First-principles data

[MACE-MPA-0 (machine-learned potential)] Al2YLaO6 (space group R32, No. 155) (remark: doubtful: the cell and its end members may not have kept one structure): energy of mixing ΔE_mix (reference states: LaAlO3 and YAlO3, both in space group R-3c) = 8.204 meV per atom